Simulation summary

* gaseous Pt(O2CH)2⁻, doublet, rearranged, anion of: bis(formato)platinum: ωB97X-D3(BJ) stockholder (Hirshfeld) charge on Pt 0.17 e, Pt Hirshfeld spin population 0.90
* gaseous Pt(CO)2(NH3)⁺, doublet, cation of: amminedicarbonylplatinum: ωB97X-D3(BJ) stockholder (Hirshfeld) charge on Pt 0.35 e, lowest net charge of one carbonyl ligand from Hirshfeld population analysis 0.14 e, most positive Hirshfeld charge on a single CO ligand 0.15 e, Hirshfeld fragment charge of the coordinated ammonia molecule 0.37 e, Pt Hirshfeld spin population 0.74, Hirshfeld spin population per carbonyl ligand (minimum value) 0.10